Simulation summary

Compound  Space group  System  Functional  Remark  Formation energy [eV]
rhombohedral ZnCd₂S₂Se  R3  neutral S-site vacancy (V_S) (next to 2 Cd and 2 Zn), 48-atom supercell, referenced to the pure elements  SCAN+rVV10  doubtful: it includes the strain energy of another functional's geometry  2.99
orthorhombic InCaCl₃  Cmcm  neutral Cl-site vacancy (V_Cl) (site 2 of 2), 30-atom supercell, referenced to the pure elements  rVV10  -  4.36